First-principles data

At the r2SCAN ΔSCF on r2SCAN+rVV10 geometries level, an O atom (in CO2; bonded to C) of reacted CO2 (turned into C2H3O2 (with CH3 from the slab, on Si)) on am-SiO2 with a surface concentration of 4.1 Si-CH3 moieties per nm² (θ = 0.69 nm⁻²) (remark: its lab check passed, but had no case like this; one small patch, and a learned potential made the glass; other products may be lower) shows a BE(O 1s) relative to E_vac of the surface prior to adsorption (single-line experimental calibration) of 536.95 eV, an O 1s CLS relative to the substrate component of -0.39 eV, an O 1s initial-state shift vs. the substrate line of -0.55 eV and a core-hole screening contribution to the O 1s BE shift relative to the substrate signal of 0.16 eV.